First-principles data

DFT-HSE06 gives AgAlB4Cd4F26 (No. 2) a calculated smallest direct band-gap energy Eg,dir of 3.52 eV and a calculated Eg^SOC of 3.49 eV.
DFT-r2SCAN gives the (110) surface of AlTc2Ti (No. 225) a work function of 4.23 eV.
the study of a defect (r2SCAN, against HSE06's band edges) predicts that the point defect H_i in AlCuSTe (No. 9) has an energy of formation of the defect with the Fermi energy at the gap centre, in the growth limit that favours it of 1.54 eV.
r2SCAN+rVV10 predicts that RuOsTe4 (P212121) has a cell volume per atom of 22.5 Å^3/atom.